Calculated properties

Ir(CH3C(O)CHC(CH2)O)(CO)2 adsorbate on the Ir(100) slab
functional: optB88-vdW//rev-vdW-DF2
remark: the same calculation in rev-vdW-DF2 missed its lab check
formation energy referenced to solid Ir and gas-phase CH4, H2O and H2: 5.80 eV

O-precovered Ru(0001) (5.9 O per nm²) with adsorbed HCO, surface cell area 1.02 nm²
functional: optB88-vdW//rev-vdW-DF2
remark: the same calculation in rev-vdW-DF2 missed its lab check on clean surfaces
formation energy relative to CH4(g), H2O(g) and H2(g): 1.16 eV

Al(CH3CH(CH2)CH3)F adsorbed on Al-terminated D023-ZrAl3(110)
functional: r2SCAN+rVV10//rev-vdW-DF2
remark: the same calculation in rev-vdW-DF2 missed its lab check
formation energy referenced to solid Al and gas-phase CH4, HF and H2: 0.06 eV

vacancy on the Si site near the interface of SiO2 and relaxed Si0.5Ge0.5 (001), depth 8.9 Å in Si0.5Ge0.5 from interface 2, site bonded to 2 Ge and 2 Si, E_F at VBM of Si0.5Ge0.5, relative to Si
functional: HISS
remark: one site in one model; a nearby site is lower; a lower state of another sort isn't counted; not checked against measurements
E^f (q = -3): 6.96 eV

Rh(cod) adsorbed on Rh(100), cod: 1,5-cyclooctadiene
functional: RPBE//rev-vdW-DF2
remark: the same calculation in rev-vdW-DF2 missed its lab check
energy of formation from Rh(s), CH4(g) and H2(g): 8.60 eV

AlH3Cl adsorbate on the Al/Ru-terminated RuAl(110) facet
functional: r2SCAN+rVV10//rev-vdW-DF2
remark: the same calculation in rev-vdW-DF2 missed its lab check; the slab's lower magnetic state isn't used
energy of formation from Al(s), HCl(g) and H2(g): -4.11 eV

O vacancy near the o-HfO2(100)/a-SiO2 interface, 3.0 Å into the orthorhombic HfO2 from interface 1, at a site bonded to 4 Hf, Fermi level at the VBM of orthorhombic HfO2, against O2 molecules
functional: HISS
remark: one site in one model; not checked against measurements
E^f (q = +2): -2.83 eV
E^f (q = +1): 1.92 eV
E^f (q = 0): 6.79 eV
E^f (q = -1): 13.03 eV
E^f (q = -2): 19.15 eV

V_O defect in the interface region of a-La2O3 on a-SiO2, 2.2 Å from interface 2 on the amorphous La2O3 side, bonded to 4 La atoms, E_F at the valence-band top of amorphous La2O3, relative to molecular O2
functional: HISS
remark: one site in one model; not checked against measurements
E^f (q = 0): 6.58 eV

CH2CH(CH2)N adsorbed on Al-terminated NiAl(100)
functional: optB88-vdW//rev-vdW-DF2
remark: the same calculation in rev-vdW-DF2 missed its lab check
formation energy relative to CH4(g), NH3(g) and H2(g): 0.73 eV

CH adsorbed on the mixed aluminum/scandium-terminated (111) face of Al3Sc already covered with 12.1 nitrogen atoms per square nanometer, surface cell area 1.16 nm²
functional: RPBE//rev-vdW-DF2
remark: the same calculation in rev-vdW-DF2 missed its lab check on clean surfaces; the surface itself rearranges; the layer rearranges into a higher form than its reference, and a lower one may exist; the layer has a lower arrangement that the search missed; may include a further rebuilding of the surface
E_f (vs. CH4(g), H2(g)): 0.28 eV
weakening of adsorption relative to the clean surface (positive if weaker): -1.45 eV

SiCl3 adsorbed on Si-terminated NiSi2(111) precovered with 5.2 Cl per nm², 1.15 nm² cell
functional: RPBE//rev-vdW-DF2
remark: the same calculation in rev-vdW-DF2 missed its lab check on clean surfaces
formation energy relative to HCl(g), SiH4(g) and H2(g): -1.50 eV
weakening of adsorption relative to the clean surface (positive if weaker): 0.81 eV

NH2 adsorbed on Mo(321) precovered with 7.2 Br per nm², 1.11 nm² cell
functional: r2SCAN+rVV10//rev-vdW-DF2
remark: the same calculation in rev-vdW-DF2 missed its lab check on clean surfaces
E_f (vs. NH3(g), H2(g)): -1.31 eV
weakening of adsorption relative to the clean surface (positive if weaker): 0.56 eV

CH3CNCH3 on the Al/Cu-terminated (101) facet of the θ phase of CuAl2
functional: rev-vdW-DF2
remark: this method missed its lab check
formation energy relative to CH4(g), NH3(g) and H2(g): 2.51 eV

O interstitial near the interface of SiO2 on the (0001) and (000-1) faces of 4H-SiC, model 3, 4.6 Å into the 4H-SiC from interface 1, the Si face, (0001), of 4H-SiC against SiO2, bonded to 1 C + 1 Si at charge 0, bonded to 3 Si at charge -2, Fermi level at the VBM of 4H-SiC, against O2 molecules
functional: HSE06
remark: one site in one model; not checked against measurements
E^f (q = 0): 0.75 eV
E^f (q = -1): 4.21 eV
E^f (q = -2): 6.35 eV

SiH2Cl on Si-terminated tetragonal MoSi2(112) in the presence of preadsorbed chlorine (8.1 × 10¹⁴ atoms/cm²), surface cell area 1.24 nm²
functional: rev-vdW-DF2
remark: this method missed its lab check on clean surfaces; the surface itself rearranges; the layer rearranges into a higher form than its reference, and a lower one may exist; the layer has a lower arrangement that the search missed; may include a further rebuilding of the surface
formation energy relative to SiH4(g), HCl(g) and H2(g): -0.45 eV

HfH(NH2) adsorbate on the Hf/N-terminated HfN(100) facet
functional: RPBE//rev-vdW-DF2
remark: the same calculation in rev-vdW-DF2 missed its lab check
formation energy from bulk Hf and gaseous NH3: -0.52 eV

Al(acac)Cl adsorbed on Al/Cu-terminated η2-CuAl(001) (axes b < c < a), acac: acetylacetonate
functional: rev-vdW-DF2
remark: this method missed its lab check
formation energy w.r.t. Al(s) + CH4(g) + H2O(g) + HCl(g) + H2(g): 0.25 eV

SiH2 adsorbate on RuSi(110) in the CsCl structure, terminated by both Ru and Si, carrying 8.2 preadsorbed Si per nm², surface cell area 0.97 nm²
functional: RPBE//rev-vdW-DF2
remark: the same calculation in rev-vdW-DF2 missed its lab check on clean surfaces
E_f (vs. SiH4(g), H2(g)): -0.60 eV
weakening of adsorption relative to the clean surface (positive if weaker): -0.20 eV

SiH2CH3* on Si-precovered Ni-terminated δ-Ni2Si(100) (cell axes ordered b < a < c, 13.4 Si per nm²), surface cell area 1.05 nm²
functional: optB88-vdW//rev-vdW-DF2
remark: the same calculation in rev-vdW-DF2 missed its lab check on clean surfaces; the surface itself rearranges
formation energy relative to CH4(g), SiH4(g) and H2(g): -0.75 eV
weakening of adsorption relative to the clean surface (positive if weaker): 0.78 eV

interstitial O near the interface of amorphous SiO2 on amorphous InGaZnO4 (model 2), 4.0 Å into the amorphous InGaZnO4 from interface 2, bonded to 2 In + 1 Zn at charge +1, bonded to 2 In + 1 Zn at charge -2, Fermi level at the VBM of amorphous InGaZnO4, against O2 molecules
functional: HISS
remark: one site in one model; the defect moves or rebonds away from this site; not converged with the cell's size; not checked against measurements
E^f (q = -2): 5.26 eV

an As vacancy near the interface of Al2O3 on Ga-terminated GaAs(001), 4.7 Å into the GaAs from interface 1, the upper cation-terminated (001) face of GaAs against Al2O3, at a site bonded to 4 Ga, Fermi level at the VBM of GaAs, against grey As
functional: HISS
remark: one site in one model; a nearby site is lower; a lower state of another sort isn't counted; not checked against measurements
E^f (q = +3): 3.01 eV

interstitial O in amorphous In-Zn oxide (In:Zn = 2:1), at a site where it rests at charge 0 as a peroxide ion, with O bonded to In at 2.16 Å, In at 2.36 Å, In at 2.43 Å, In at 2.57 Å, and O bonded to In at 2.20 Å, In at 2.31 Å, Fermi level at the conduction band minimum, against ½O2
functional: r²SCAN
remark: a learned potential made the glass; not checked against measurements, and a related check on crystals missed; a single hole may be bound too weakly; one site in one model; a lower form of another sort isn't counted
defect formation energy E^f[X^q] for q = -1: 0.48 eV

AlH(CH3) adsorbed on the mixed aluminum/iridium-terminated (110) face of IrAl already covered with 9.8 fluorine atoms per square nanometer, surface cell area 1.02 nm²
functional: optB88-vdW//rev-vdW-DF2
remark: the same calculation in rev-vdW-DF2 missed its lab check on clean surfaces; the surface itself rearranges; the layer rearranges into a higher form than its reference, and a lower one may exist; the layer has a lower arrangement that the search missed; the search may have missed a lower arrangement of the layer; may include a further rebuilding of the surface
formation energy from bulk Al and gaseous CH4: -3.13 eV

Al(iPr-amd)Cl adsorbed on Al-terminated Ni2Al3(10-11), iPr-amd: N,N'-diisopropylacetamidinate
functional: RPBE//rev-vdW-DF2
remark: the same calculation in rev-vdW-DF2 missed its lab check
formation energy w.r.t. Al(s) + CH4(g) + NH3(g) + HCl(g) + H2(g): 6.28 eV

H interstitial in the interfacial region of HfO2 on In-terminated (001) InP, 4.5 Å into the InP from interface 2, the lower cation-terminated (001) face of InP against HfO2, bonded to 1 H at charge +1, bonded to 1 In at charge -1, Fermi level at the VBM of InP, against H2 molecules
functional: r²SCAN
remark: one site in one model; the defect moves or rebonds away from this site; its depth differs with its charge; not checked against measurements
E^f (q = +1): -1.40 eV

Al(CH3)2 adsorbed on the PF3-precovered (3.0 nm⁻²), Al/Rh-terminated RhAl(110) surface, surface cell area 1.01 nm²
functional: RPBE//rev-vdW-DF2
remark: the same calculation in rev-vdW-DF2 missed its lab check on clean surfaces
energy of formation from Al(s), CH4(g) and H2(g): 0.83 eV
weakening of adsorption relative to the clean surface (positive if weaker): 0.21 eV

interstitial H near the interface of HfSiO4 on Si(001), 0.2 Å into the amorphous HfSiO4 from interface 1, the upper (001) face of Si against HfSiO4, bonded to 1 Si at charge +1, bonded to 1 Si at charge -1, Fermi level at the VBM of Si, against H2 molecules
functional: HSE06
remark: one site in one model; not converged with the cell's size; not checked against measurements
E^f (q = +1): -0.87 eV

adsorbed Hf(CH3O)(CH3) on the silicon-terminated (210) surface of HfSi (indexed with b < c < a)
functional: optB88-vdW//rev-vdW-DF2
remark: the same calculation in rev-vdW-DF2 missed its lab check
formation energy referenced to solid Hf and gas-phase CH4, H2O and H2: -0.59 eV

a Si vacancy near the interface of Hf0.5Zr0.5O2/SiO2 on Si(001), 1.7 Å into the Si from interface 1, the upper (001) face of Si against SiO2, at a site bonded to 4 Si, Fermi level at the VBM of Si, against Si
functional: HSE06
remark: one site in one model; a nearby site is lower; a lower state of another sort isn't counted; the defect moves or rebonds away from this site; includes a wider rearrangement of the stack; not checked against measurements
E^f (q = +1): 3.14 eV

Cl on O's site in amorphous In-Ga-Zn oxide (In:Ga:Zn = 2:1:1), mean over sites, Fermi level at the conduction band minimum, against ½Cl2 and ½O2
functional: HSE06 (relaxed in HSE06)
remark: a learned potential made the glass; not checked against measurements
defect formation energy E^f[X^q] for q = +1: 2.00 eV

H(ads) on NiSi(111) with Ni/Si termination and 6.9 Cl(ads) per nm² already present, surface cell area 1.16 nm²
functional: optB88-vdW//rev-vdW-DF2
remark: the same calculation in rev-vdW-DF2 missed its lab check on clean surfaces; the layer rearranges into a higher form than its reference, and a lower one may exist
ΔE_form, H2(g) reference: 0.03 eV
weakening of adsorption relative to the clean surface (positive if weaker): 0.64 eV

amorphous indium gallium zinc oxide (In:Ga:Zn = 4:1:1 in atomic ratio) with interstitial oxygen, site hosting a peroxo group at defect charge 0, one O neighboring Zn at 2.01 Å and In at 2.21 and 2.65 Å, its partner In at 2.20 and 2.26 Å, Fermi level at the bottom of the conduction band, with respect to 1/2 O2
functional: HISS
remark: a learned potential made the glass; not checked against measurements, and a related check on crystals missed; one site in one model
defect formation energy E^f[X^q] for q = -2: -1.65 eV